According to r2SCAN+SOC, Cs2CdMnCl6 (space group Fm-3m) has a magneto-crystalline anisotropy energy density K_MCA of -0.011 MJ/m³ and a MCA energy of -0.020 meV per magnetic atom. At the r²SCAN level, La13Ag2 (space group P-1) shows a shortest La–Ag bond length of 3.16 Å and a nearest-neighbour La–La distance of 3.40 Å. According to r2SCAN shifted to the HSE06 gap, Li2Sc2NiPdPb2 (space group P-4m2) has a calculated absorption onset energy minus bandgap of 0.52 eV, a direct absorption edge (α = 10 μm⁻¹) of 1.05 eV, a direct contribution to the absorption coefficient at 589 nm of 53 per μm and an ideal solar conversion efficiency of a 0.5 micron thick PV cell without phonon-assisted absorption of 4.8 %. According to r²SCAN, Sc8C4O (space group R-3m) has a shortest Sc–C bond length of 2.27 Å and a shortest Sc–O bond length of 2.36 Å.